[SCAN] Pb5Mg2S7 [C2/m]: calculated largest energy gap near the Fermi level = 0.380 eV, calculated E_gap (HOMO-LUMO) = 0.380 eV
[HSE06+D3(BJ)] WSSe [Pmma], neutral W-site vacancy (next to 4 S and 2 Se), 24-atom supercell, elemental reference states (remark: doubtful: it includes the strain energy of another functional's geometry): E_form = 6.8 eV
[MEAM (force field)] NiPd [C2/m]: frequency of the lowest Γ-point optical mode (negative values denote imaginary frequencies) = 118.3 cm^-1
[r2SCAN] Sn3Si13 [Cm], neutral Li interstitial, 32-atom cell: maximum change in position of a host atom = 0.115 Å
[PBEsol] Al8Cu4U [I4/mmm], Fe atom occupying a Cu lattice site, substituted fraction x = 1/8 (remark: doubtful): ΔE_sub = -0.6 eV
[PBEsol] ZnCd3Se2Te2 [Pm], I atom occupying a Se lattice site (next to 3 Cd and 1 Zn), substituted fraction x = 1/8: ΔE_sub = 1.0 eV
[r2SCAN+SOC] MgCe2Cu2 [P4/mbm]: magnetic moment per atom = 0.4 μB per atom
[r2SCAN+rVV10] OsTlOCl4 [C2/m], sheet, 1 layer: average nearest-neighbor distance = 2.316 Å, thickness between the outermost atoms = 3.277 Å, lattice constant a = 3.677 Å, lattice constant b = 7.266 Å